Crystal & System & Method & Remark & Desorption energy of the gas-phase product [eV] \\
\hline
dried amorphous SiO2, with strained, exposed Si and 1.4 free OH per nm² & reaction O-H* + Si2Cl6 → O-Si(SiCl3)Cl2* + HCl (first ligand exchange; SiCl3 = trichlorosilyl), periodic cell with a 1.45 nm² cross section & HSE06-D3(BJ)//r²SCAN+rVV10 & not checked against measurements; includes a rearrangement after desorption; one patch of a glass that a learned potential made & -0.28 \\
bare AlN(10$\bar{1}$0) slab & etch step (*F)(*NH)AlF2 → the surface without it + AlF3(g) (AlF3 leaving; once the site has reacted with 3 HF), periodic slab with a lateral area of 0.93 nm² & r²SCAN+rVV10 & not checked against measurements & 4.11 \\
β-Si$_3$N$_4$(0001) with surface group densities of 6.0 nm⁻² for OH and 6.0 nm⁻² for NH & etch step (*N)SiF3 + HF(g) → *NH + SiF4(g) (HF breaking the last Si-N back bond, with a neighbouring group of the surface as the proton's relay; once the site has reacted with 2 HF), periodic slab with a lateral area of 1.50 nm² & HSE06-D3(BJ)//r²SCAN+rVV10 with a ωB97M-V cluster correction & not checked against measurements; a better way to the gas may need less; the surface is metastable, as it has a lower form & 0.40 \\